DFT results

W<sub>2</sub>GaSi<sub>3</sub> [P4mm, tetragonal], neutral W vacancy (next to 4 Ga and 6 Si), 24-atom cell, chemical potentials of the pure elements
functional: GGA-PBEsol
E<sub>f</sub>: 3.00 eV